{"compound": "oxygen vacancy point defect in non-crystalline Ga2O3", "system": "180-atom sample no. 3", "method": "HISS + transition-state theory with r2SCAN prefactors", "remark": "a learned potential made the glass; not checked against measurements", "activation energy of the defect's diffusivity (charge +2, 100 to 400 °C) [eV]": 1.76, "log10 of the diffusivity's Arrhenius prefactor in cm²/s (charge +2, 100 to 400 °C)": -2.0}
{"compound": "PdSn3", "space_group": "Cmce", "system": "r2SCAN structure, axes b < c < a", "method": "hybrid DFT (HSE06)", "product ρλ of resistivity and mean free path (constant mean free path, along a) [×10⁻¹⁶ Ω m²]": 17.5, "product ρλ of resistivity and mean free path (constant mean free path, along b) [×10⁻¹⁶ Ω m²]": 17.9, "product ρλ of resistivity and mean free path (constant mean free path, along c) [×10⁻¹⁶ Ω m²]": 20.4, "product ρλ of resistivity and mean free path (constant mean free path, from the conductivity's mean over directions) [×10⁻¹⁶ Ω m²]": 18.5}
{"compound": "hydroxylated (-111) surface of monoclinic HfO2, bearing 2.3 terminal and 2.3 bridging OH groups per square nanometre", "system": "reaction O-MoO2Cl* + H2O → O-MoO2(OH)* + HCl (co-reactant's ligand exchange; following O-H* + MoO2Cl2 → O-MoO2Cl* + HCl; the grafted Mo is bonded to two O of the surface), 1.31 nm² cell", "method": "r2SCAN+rVV10", "H-Cl distance at the transition state (a bond that the reaction forms) [Å]": 1.68, "Mo-O distance at the transition state (a bond that the reaction forms) [Å]": 2.07, "O-H distance at the transition state (a bond that the reaction breaks) [Å]": 1.10, "Mo-Cl distance at the transition state (a bond that the reaction breaks) [Å]": 3.20, "lower bound on the transition state's imaginary frequency [cm-1]": 155}
{"compound": "tetragonal (P42/nmc) ZrO2:Gd with Gd at a cation-site fraction of 6.25% and compensating V_O at an O-site fraction of 1.56%", "system": "clamped to the polar phase's (111) plane at +1% biaxial strain, in its own lowest orientation, one quasi-random Zr30Gd2O63 cell", "method": "r2SCAN+rVV10", "remark": "this method missed its lab check", "mean static permittivity (at fixed strain)": 50.4, "static permittivity normal to the film (at fixed strain, with its fourfold axis at about 55° to the film's normal)": 32.4, "lowest principal static permittivity (at fixed strain)": 20.4, "middle principal static permittivity (at fixed strain)": 41.1, "highest principal static permittivity (at fixed strain)": 89.7}
{"compound": "wurtzite ZnO with 25% Be on the cation sublattice", "system": "stress-free, one quasi-random Zn36Be12O48 cell, uniform polarization reversal through the layered hexagonal structure", "method": "DFT (PBEsol)", "remark": "the same calculation in r2SCAN+rVV10 missed its lab check; real films switch at far lower fields", "intrinsic coercive field from the path's steepest slope (forward) [MV/cm]": 23.9, "intrinsic coercive field from the path's steepest slope (backward) [MV/cm]": 25.2}
{"compound": "InGaZnO4", "space_group": "P2/m, No. 10", "system": "oxygen–zinc divacancy (V_O–V_Zn), with its cations ordered, on the O site with 2 Ga + 2 Zn neighbours at a mean 1.99 Å, net spin 1 μB at charge +1 and 0 μB at charge 0", "method": "hybrid DFT (HSE06)", "remark": "one charge is never the lowest (negative U); such values missed their lab check", "emission width at 0 K (electron capture at charge +1) [eV]": 0.51}
{"compound": "addition channel of the gas-phase MoO2Cl2 + CH3OH reaction leading to MoO(CH3O)(OH)Cl2", "method": "PBE0-D3(BJ)//ωB97X-D3(BJ)", "remark": "not checked against measurements", "activation enthalpy at 298 K (from separated reactants, singlet path) [kJ/mol]": 56.2}
{"compound": "a shorted capacitor of polar (Pca21) Hf0.5Zr0.5O2 (001) between CoAl(110) electrodes", "system": "8 cation planes thick, ordered alloy, CsCl-type CoAl strained to fit the film, abrupt single-domain model, polarization counted from cubic fluorite, polarized from bottom to top, with one O moved from the film's outermost layer into the electrode at the bottom interface, one per 79 Å², neutral cell", "method": "r2SCAN+rVV10", "remark": "not checked against measurements; the electrode is strained by up to 6.9%", "distance from the emptied site to the nearest Zr (after relaxation) [Å]": 1.99, "distance from the emptied site to the nearest O (after relaxation) [Å]": 2.21, "distance from the emptied site to the nearest Hf (after relaxation) [Å]": 2.33, "distance from the emptied site to the nearest Co (after relaxation) [Å]": 1.66, "distance from the emptied site to the nearest Al (after relaxation) [Å]": 2.08, "distance from the moved O to the nearest O (after relaxation) [Å]": 2.33}
{"compound": "bare TiN(100)", "system": "reaction [C4H7O]* + Ru(EtCp)(dmpd) → dmpd* + [C4H7O]Ru(EtCp)* (Ru(EtCp)(dmpd) = (2,4-dimethylpentadienyl)(ethylcyclopentadienyl)ruthenium) at a full inhibitor layer of butanal (bound by butanal → C4H7O* + ½ H2; 5.6 per nm²), less one molecule per cell,, 1.78 nm² cell", "method": "optB88-vdW//r2SCAN+rVV10", "remark": "not checked against measurements; a structure isn't fully relaxed; from a constrained structure, not a true saddle", "transition-state energy (relative to the separated reactants) [eV]": 3.93, "activation barrier (from the adsorbed state) [eV]": 4.87}
{"compound": "interstitial H at the B20 CoSi(001)/Ti-terminated TiN(111) interface", "system": "one solute atom per 1.15 nm², matched at 6:15 surface cells, rotated by 0°, TiN strained by 1.5% and -2.4%", "method": "RPBE", "remark": "the same calculation in r2SCAN missed its lab check; an idealized interface, with no sites tried inside the TiN; the interface was relaxed in a higher electronic state; the conductor would break within itself first", "Rice-Wang change in the work of separation per solute atom (negative if embrittling) (solute on the TiN fracture surface) [eV]": -1.10}
{"compound": "free pair of neutral phosphorus and hafnium atoms", "system": "lowest electronic state found, relative to the separate atoms", "method": "scalar-relativistic PBE0", "remark": "not checked against measurements; lacks spin-orbit coupling, which matters here", "interaction energy (1.5 Å apart) [eV]": 11.44, "interaction energy (1.6 Å apart) [eV]": 5.877, "interaction energy (1.8 Å apart) [eV]": -0.739, "interaction energy (2 Å apart) [eV]": -3.367}
{"compound": "Al_In + H near the interface of amorphous HfO2 on amorphous In2O3", "system": "3.0 Å into the amorphous In2O3 from interface 1", "method": "hybrid DFT (HSE06)", "remark": "one site in one model; one charge is only metastable; the glass itself may hold the carrier; this method missed its lab check", "transition level above valence band of amorphous In2O3 (+3/+2) [eV]": 2.11}
{"compound": "Ga-site-doped GaAs (F-43m) with 6.9×10²⁰ Be atoms per cm³ (3.12% of that sublattice)", "system": "periodic array of neutral dopants, at the undoped r2SCAN lattice, no spin-orbit coupling", "method": "HSE06 on r2SCAN geometries", "remark": "not checked against measurements", "dopant scattering potential for holes (rms matrix element times cell volume, between states 0.55 Å⁻¹ apart and 0.27 eV from the band edge) [eV Å³]": 20}
{"compound": "SiH3F(ads) → SiH3(ads) + F(ads) on NiSi(111) with mixed Ni/Si termination", "method": "r2SCAN+rVV10//rev-vdW-DF2", "remark": "the same calculation in rev-vdW-DF2 missed its lab check", "activation barrier from the adsorbed reactant [eV]": 0.65, "energy of the transition state relative to the gas-phase reactant [eV]": 0.32}
{"compound": "BaZnGe", "space_group": "P6_3/mmc, No. 194", "system": "r2SCAN structure", "method": "r2SCAN with spin–orbit coupling", "product ρλ of resistivity and mean free path (constant mean free path, along a) [×10⁻¹⁶ Ω m²]": 57.2, "product ρλ of resistivity and mean free path (constant mean free path, along c) [×10⁻¹⁶ Ω m²]": 140, "product ρλ of resistivity and mean free path (constant mean free path, from the conductivity's mean over directions) [×10⁻¹⁶ Ω m²]": 71.3}
{"compound": "otherwise H-terminated 4H-SiC(000-1) with bilayer steps", "system": "reaction Cl* + H* → HCl(g) (recombinative desorption) at an atom of a step's edge and the lower terrace's nearest (Si-Cl and C-H), 2.62 nm² cell", "method": "HSE06-D3(BJ)//r2SCAN+rVV10", "remark": "r2SCAN+rVV10 missed its lab check on barriers; the saddle may be that of another motion", "activation barrier [eV]": 4.36, "reverse barrier (from the adsorbed products) [eV]": 0.05, "overall barrier (largest rise from any state to a later one, desorption included) [eV]": 4.81}